TiVWMo [F-43m] / r2SCAN / magnetic moment: 0.00 μB per atom
CoBa3ON2 [P4/mmm] / r2SCAN / bulk modulus: 66 GPa